Simulation summary

HfNb2Mo [P4/mmm], (110) slab, 4.6 Å thick by PET-MAD-S 1.6 (machine-learned potential) → surface energy per unit area 2.30 J/m^2
BaRuZnP [P4/nmm], (100) slab, 4.0 Å thick by HSE06 (remark: doubtful: it includes the strain energy of another functional's geometry) → surface energy per unit area 1.05 J/m^2
MnRh3Ga2 [P-3m1], (11-20) slab, 8.5 Å thick by r2SCAN (remark: doubtful: it includes the strain energy of another functional's geometry) → surface energy per unit area 1.84 J/m^2
yttrium trifluoride (YF3) [P-3c1], (0001) slab, 3.5 Å thick by HSE06 → surface energy per unit area 0.45 J/m^2
MoCu [P4/mmm], (101) slab, 8.7 Å thick by SCAN+rVV10 (remark: doubtful: it includes the strain energy of another functional's geometry) → surface energy per unit area 2.50 J/m^2
RuCoNi [Pmm2], (010) slab, 12.5 Å thick by PBEsol → surface energy per unit area 3.01 J/m^2
InSiO3 [P-31m], (11-20) slab, 4.8 Å thick by r²SCAN+D4 → surface energy per unit area 1.02 J/m^2
AgCuAu2Sn2 [Cmme], (110) slab, 10.6 Å thick by BEEF-vdW (remark: doubtful: it includes the strain energy of another functional's geometry) → surface energy per unit area 0.60 J/m^2